Computed values

Task: estimate the G0W0@ωB97X-D3(BJ)//ωB97X-D3(BJ) result for gaseous SiBrI3 (name: bromotriiodosilane) (remark: not checked against measurements).
Answer: ionisation energy of occupied level 8, counted from the highest, degenerate levels grouped 21.5 eV, ionisation energy of occupied level 9, counted from the highest, degenerate levels grouped 22.5 eV and ionisation energy of occupied level 10, counted from the highest, degenerate levels grouped 24.9 eV

Task: estimate the G0W0@ωB97X-D3(BJ)//ωB97X-D3(BJ) result for gaseous Mg(NHMe)(NEtMe) (name: (ethylmethylamido)(methylamido)magnesium) (remark: not checked against measurements).
Answer: ionisation energy of occupied level 8, counted from the highest, degenerate levels grouped 14.2 eV, ionisation energy of occupied level 9, counted from the highest, degenerate levels grouped 14.8 eV, ionisation energy of occupied level 10, counted from the highest, degenerate levels grouped 15.4 eV, ionisation energy of occupied level 11, counted from the highest, degenerate levels grouped 15.8 eV, ionisation energy of occupied level 12, counted from the highest, degenerate levels grouped 19.1 eV and ionisation energy of occupied level 13, counted from the highest, degenerate levels grouped 20.8 eV

Q: What does G0W0@ωB97X-D3(BJ)//ωB97X-D3(BJ) give for gaseous N2F4 (name: tetrafluorohydrazine) (remark: not checked against measurements)?
A: The ionisation energy of occupied level 8, counted from the highest, degenerate levels grouped is 21.2 eV, the ionisation energy of occupied level 9, counted from the highest, degenerate levels grouped is 21.8 eV, the ionisation energy of occupied level 10, counted from the highest, degenerate levels grouped is 25.4 eV, the ionisation energy of occupied level 11, counted from the highest, degenerate levels grouped is 30.3 eV, the ionisation energy of occupied level 12, counted from the highest, degenerate levels grouped is 39.2 eV and the ionisation energy of occupied level 14, counted from the highest, degenerate levels grouped is 41.1 eV.

Task: estimate the G0W0@ωB97X-D3(BJ)//ωB97X-D3(BJ) result for gaseous InCp3 (name: tris(cyclopentadienyl)indium) (remark: not checked against measurements).
Answer: ionisation energy of occupied level 8, counted from the highest, degenerate levels grouped 13.5 eV, ionisation energy of occupied level 9, counted from the highest, degenerate levels grouped 13.5 eV, ionisation energy of occupied level 10, counted from the highest, degenerate levels grouped 14.5 eV, ionisation energy of occupied level 11, counted from the highest, degenerate levels grouped 17.1 eV, ionisation energy of occupied level 12, counted from the highest, degenerate levels grouped 17.7 eV and ionisation energy of occupied level 13, counted from the highest, degenerate levels grouped 22.0 eV

Task: estimate the G0W0@ωB97X-D3(BJ)//ωB97X-D3(BJ) result for gaseous GaCl(AsH3) (name: (arsine)chlorogallium) (remark: not checked against measurements).
Answer: ionisation energy of occupied level 8, counted from the highest, degenerate levels grouped 23.8 eV, ionisation energy of occupied level 9, counted from the highest, degenerate levels grouped 26.2 eV and ionisation energy of occupied level 10, counted from the highest, degenerate levels grouped 26.5 eV

Q: What does G0W0@ωB97X-D3(BJ)//ωB97X-D3(BJ) give for gaseous GaMe3(PH3) (name: trimethyl(phosphine)gallium) (remark: not checked against measurements)?
A: The ionisation energy of occupied level 8, counted from the highest, degenerate levels grouped is 21.5 eV, the ionisation energy of occupied level 9, counted from the highest, degenerate levels grouped is 22.0 eV and the ionisation energy of occupied level 10, counted from the highest, degenerate levels grouped is 24.4 eV.

Task: estimate the G0W0@ωB97X-D3(BJ)//ωB97X-D3(BJ) result for gaseous AlMe2F (name: fluorodimethylaluminium) (remark: not checked against measurements).
Answer: ionisation energy of occupied level 8, counted from the highest, degenerate levels grouped 16.1 eV, ionisation energy of occupied level 9, counted from the highest, degenerate levels grouped 22.3 eV and ionisation energy of occupied level 10, counted from the highest, degenerate levels grouped 35.6 eV

Task: estimate the G0W0@ωB97X-D3(BJ)//ωB97X-D3(BJ) result for gaseous InF3(CO) (name: carbonyltrifluoroindium) (remark: not checked against measurements).
Answer: ionisation energy of occupied level 8, counted from the highest, degenerate levels grouped 26.3 eV, ionisation energy of occupied level 9, counted from the highest, degenerate levels grouped 35.3 eV and ionisation energy of occupied level 10, counted from the highest, degenerate levels grouped 37.9 eV

Task: estimate the G0W0@ωB97X-D3(BJ)//ωB97X-D3(BJ) result for gaseous SnMe3F (name: fluorotrimethyltin) (remark: not checked against measurements).
Answer: ionisation energy of occupied level 8, counted from the highest, degenerate levels grouped 22.8 eV and ionisation energy of occupied level 9, counted from the highest, degenerate levels grouped 34.2 eV

Task: estimate the G0W0@ωB97X-D3(BJ)//ωB97X-D3(BJ) result for gaseous GeMeF3 (name: trifluoro(methyl)germane) (remark: not checked against measurements).
Answer: ionisation energy of occupied level 8, counted from the highest, degenerate levels grouped 24.4 eV and ionisation energy of occupied level 9, counted from the highest, degenerate levels grouped 36.9 eV

Task: estimate the G0W0@ωB97X-D3(BJ)//ωB97X-D3(BJ) result for gaseous Sb(CF3)Cl2 (name: dichloro(trifluoromethyl)antimony) (remark: not checked against measurements).
Answer: ionisation energy of occupied level 8, counted from the highest, degenerate levels grouped 15.4 eV, ionisation energy of occupied level 9, counted from the highest, degenerate levels grouped 16.0 eV, ionisation energy of occupied level 10, counted from the highest, degenerate levels grouped 17.0 eV, ionisation energy of occupied level 11, counted from the highest, degenerate levels grouped 17.8 eV, ionisation energy of occupied level 12, counted from the highest, degenerate levels grouped 20.2 eV and ionisation energy of occupied level 13, counted from the highest, degenerate levels grouped 20.3 eV

Q: What does G0W0@ωB97X-D3(BJ)//ωB97X-D3(BJ) give for gaseous GaMe2(Me-amd) (name: (N,N'-dimethylacetamidinato)dimethylgallium) (remark: not checked against measurements)?
A: The ionisation energy of occupied level 8, counted from the highest, degenerate levels grouped is 13.7 eV, the ionisation energy of occupied level 9, counted from the highest, degenerate levels grouped is 14.2 eV, the ionisation energy of occupied level 10, counted from the highest, degenerate levels grouped is 14.5 eV, the ionisation energy of occupied level 11, counted from the highest, degenerate levels grouped is 14.6 eV, the ionisation energy of occupied level 12, counted from the highest, degenerate levels grouped is 14.8 eV and the ionisation energy of occupied level 13, counted from the highest, degenerate levels grouped is 15.7 eV.

Q: What does G0W0@ωB97X-D3(BJ)//ωB97X-D3(BJ) give for gaseous GaCl3(SMe2) (name: trichloro(dimethyl sulfide)gallium) (remark: not checked against measurements)?
A: The ionisation energy of occupied level 8, counted from the highest, degenerate levels grouped is 14.3 eV, the ionisation energy of occupied level 9, counted from the highest, degenerate levels grouped is 15.4 eV, the ionisation energy of occupied level 10, counted from the highest, degenerate levels grouped is 15.7 eV, the ionisation energy of occupied level 11, counted from the highest, degenerate levels grouped is 16.1 eV, the ionisation energy of occupied level 12, counted from the highest, degenerate levels grouped is 16.8 eV and the ionisation energy of occupied level 13, counted from the highest, degenerate levels grouped is 21.2 eV.

Q: What does G0W0@ωB97X-D3(BJ)//ωB97X-D3(BJ) give for gaseous GaCl(NMe3) (name: chloro(trimethylamine)gallium) (remark: not checked against measurements)?
A: The ionisation energy of occupied level 8, counted from the highest, degenerate levels grouped is 14.7 eV, the ionisation energy of occupied level 9, counted from the highest, degenerate levels grouped is 16.6 eV, the ionisation energy of occupied level 10, counted from the highest, degenerate levels grouped is 17.0 eV, the ionisation energy of occupied level 11, counted from the highest, degenerate levels grouped is 20.4 eV, the ionisation energy of occupied level 12, counted from the highest, degenerate levels grouped is 23.4 eV and the ionisation energy of occupied level 13, counted from the highest, degenerate levels grouped is 23.5 eV.

Q: What does G0W0@ωB97X-D3(BJ)//ωB97X-D3(BJ) give for gaseous InMeI2 (name: diiodo(methyl)indium) (remark: not checked against measurements)?
A: The ionisation energy of occupied level 8, counted from the highest, degenerate levels grouped is 14.7 eV, the ionisation energy of occupied level 9, counted from the highest, degenerate levels grouped is 20.5 eV, the ionisation energy of occupied level 10, counted from the highest, degenerate levels grouped is 21.1 eV, the ionisation energy of occupied level 11, counted from the highest, degenerate levels grouped is 22.3 eV and the ionisation energy of occupied level 12, counted from the highest, degenerate levels grouped is 25.4 eV.

Task: estimate the G0W0@ωB97X-D3(BJ)//ωB97X-D3(BJ) result for gaseous BHMeCl (name: chloro(methyl)borane) (remark: not checked against measurements).
Answer: ionisation energy of occupied level 8, counted from the highest, degenerate levels grouped 23.2 eV and ionisation energy of occupied level 9, counted from the highest, degenerate levels grouped 25.7 eV

Task: estimate the G0W0@ωB97X-D3(BJ)//ωB97X-D3(BJ) result for gaseous AlH3(SMe2) (name: (dimethyl sulfide)trihydridoaluminium) (remark: not checked against measurements).
Answer: ionisation energy of occupied level 8, counted from the highest, degenerate levels grouped 16.3 eV, ionisation energy of occupied level 9, counted from the highest, degenerate levels grouped 16.5 eV, ionisation energy of occupied level 10, counted from the highest, degenerate levels grouped 20.8 eV, ionisation energy of occupied level 11, counted from the highest, degenerate levels grouped 23.8 eV and ionisation energy of occupied level 12, counted from the highest, degenerate levels grouped 26.1 eV

Task: estimate the G0W0@ωB97X-D3(BJ)//ωB97X-D3(BJ) result for gaseous InMe3(NMe3) (name: trimethyl(trimethylamine)indium) (remark: not checked against measurements).
Answer: ionisation energy of occupied level 8, counted from the highest, degenerate levels grouped 14.8 eV, ionisation energy of occupied level 9, counted from the highest, degenerate levels grouped 16.7 eV, ionisation energy of occupied level 10, counted from the highest, degenerate levels grouped 17.1 eV, ionisation energy of occupied level 11, counted from the highest, degenerate levels grouped 20.5 eV, ionisation energy of occupied level 12, counted from the highest, degenerate levels grouped 20.7 eV and ionisation energy of occupied level 13, counted from the highest, degenerate levels grouped 21.1 eV

Task: estimate the G0W0@ωB97X-D3(BJ)//ωB97X-D3(BJ) result for gaseous ZnCl(OiPr) (name: chloro(isopropoxo)zinc) (remark: not checked against measurements).
Answer: ionisation energy of occupied level 8, counted from the highest, degenerate levels grouped 14.2 eV, ionisation energy of occupied level 9, counted from the highest, degenerate levels grouped 15.0 eV, ionisation energy of occupied level 10, counted from the highest, degenerate levels grouped 15.4 eV, ionisation energy of occupied level 11, counted from the highest, degenerate levels grouped 16.2 eV, ionisation energy of occupied level 12, counted from the highest, degenerate levels grouped 17.9 eV and ionisation energy of occupied level 13, counted from the highest, degenerate levels grouped 18.2 eV

Task: estimate the G0W0@ωB97X-D3(BJ)//ωB97X-D3(BJ) result for gaseous Sn(dmamp)2 (name: bis(1-dimethylamino-2-methyl-2-propoxo)tin) (remark: not checked against measurements).
Answer: ionisation energy of occupied level 8, counted from the highest, degenerate levels grouped 12.5 eV, ionisation energy of occupied level 9, counted from the highest, degenerate levels grouped 13.2 eV, ionisation energy of occupied level 10, counted from the highest, degenerate levels grouped 13.5 eV, ionisation energy of occupied level 11, counted from the highest, degenerate levels grouped 13.8 eV, ionisation energy of occupied level 12, counted from the highest, degenerate levels grouped 14.2 eV and ionisation energy of occupied level 13, counted from the highest, degenerate levels grouped 14.5 eV

Task: estimate the G0W0@ωB97X-D3(BJ)//ωB97X-D3(BJ) result for gaseous GeH3Et (name: ethylgermane) (remark: not checked against measurements).
Answer: ionisation energy of occupied level 8, counted from the highest, degenerate levels grouped 20.7 eV and ionisation energy of occupied level 9, counted from the highest, degenerate levels grouped 24.4 eV

Task: estimate the G0W0@ωB97X-D3(BJ)//ωB97X-D3(BJ) result for gaseous Zn(OH)(acac) (name: (acetylacetonato)(hydroxo)zinc) (remark: not checked against measurements).
Answer: ionisation energy of occupied level 8, counted from the highest, degenerate levels grouped 13.8 eV, ionisation energy of occupied level 9, counted from the highest, degenerate levels grouped 14.1 eV, ionisation energy of occupied level 10, counted from the highest, degenerate levels grouped 14.6 eV, ionisation energy of occupied level 11, counted from the highest, degenerate levels grouped 14.7 eV, ionisation energy of occupied level 12, counted from the highest, degenerate levels grouped 15.2 eV and ionisation energy of occupied level 13, counted from the highest, degenerate levels grouped 15.6 eV

Q: What does G0W0@ωB97X-D3(BJ)//ωB97X-D3(BJ) give for gaseous SbCl3(py) (name: trichloro(pyridine)antimony) (remark: not checked against measurements)?
A: The ionisation energy of occupied level 8, counted from the highest, degenerate levels grouped is 12.7 eV, the ionisation energy of occupied level 9, counted from the highest, degenerate levels grouped is 13.1 eV, the ionisation energy of occupied level 10, counted from the highest, degenerate levels grouped is 13.4 eV, the ionisation energy of occupied level 11, counted from the highest, degenerate levels grouped is 13.8 eV, the ionisation energy of occupied level 12, counted from the highest, degenerate levels grouped is 14.5 eV and the ionisation energy of occupied level 13, counted from the highest, degenerate levels grouped is 15.0 eV.

Task: estimate the G0W0@ωB97X-D3(BJ)//ωB97X-D3(BJ) result for gaseous GaMe2(OtBu) (name: (tert-butoxo)dimethylgallium) (remark: not checked against measurements).
Answer: ionisation energy of occupied level 8, counted from the highest, degenerate levels grouped 13.9 eV, ionisation energy of occupied level 9, counted from the highest, degenerate levels grouped 14.2 eV, ionisation energy of occupied level 10, counted from the highest, degenerate levels grouped 15.3 eV, ionisation energy of occupied level 11, counted from the highest, degenerate levels grouped 15.8 eV, ionisation energy of occupied level 12, counted from the highest, degenerate levels grouped 18.1 eV and ionisation energy of occupied level 13, counted from the highest, degenerate levels grouped 21.8 eV